[rev-vdW-DF2] Langmuir–Hinshelwood step N2H4* + Cl* → NH2NH* + HCl* on the (0001) surface of Ru precovered with 6.9 Cl per nm², 1.02 nm² surface supercell (remark: not checked against measurements; an adsorbed state may be short-lived): reaction energy relative to isolated adsorbed species, without coadsorbate interactions = 1.07 eV